DFT (r2SCAN) run on an extra Bi atom in porous organosilicate glass (SiCOH) with two methyl groups to three Si, charge 0, mean over cells (remark: the glass is a bond-switching model) finished: atoms-in-molecules charge of Bi in the pre-migration state = 0.07 e, M_tot (initial state of migration) = 3 μB, nearest-neighbor distance of Bi in the initial state of migration = 3.41 Å, elastic strain energy of the glass network at the start of migration = 0.00 eV